Simulation summary

r2SCAN+rVV10 predicts that a 2D slab of trigonal silicon sesquitelluride (Si₂Te₃) (space group P-31m, no. 162) (3-layer-thick film) has an energy of cleavage of 0.3 J m⁻².

r2SCAN+rVV10 predicts that monoclinic zinc molybdenum oxide (ZnMoO₄) (space group C2/c, no. 15) has a conduction-band effective mass of 3.97 m_e.